Computed values

tetragonal MnFe3 (space group I4/mmm); MEAM (force field); B0: 155 GPa
tetragonal Cd2SeTe (space group I-42d); Stillinger-Weber (force field); B0: 48 GPa
trigonal La3BiS2 (space group P-3m1); PET-OMAD-S (machine-learned potential); B0: 65 GPa
monoclinic Ni3Cu4 (space group C2/m); MEAM (force field); B0: 151 GPa
K2TiBr4I2 (space group C2/m); PBEsol; B0: 11 GPa
TiTaGe (space group P-62m); MACE-MPA-0 (machine-learned potential); B0: 195 GPa
orthorhombic MgGeAsP (space group I2_12_12_1); PBEsol; B0: 63 GPa
cubic Hf12CoPt3 (space group Fm-3); MACE-MPA-0 (machine-learned potential); B0: 128 GPa
monoclinic Fe2Pt2Cu5Ni (space group Pm); EAM (force field); B0: 147 GPa
monoclinic Ta2V2GaGe (space group C2/m); r2SCAN; B0: 199 GPa
monoclinic CrPd3Au (space group C2/c); MACE-MPA-0 (machine-learned potential) (remark: not the ground state); B0: 145 GPa
orthorhombic hafnium molybdate (space group Pmn2_1); SevenNet-0+D3(BJ) (machine-learned potential); B0: 54 GPa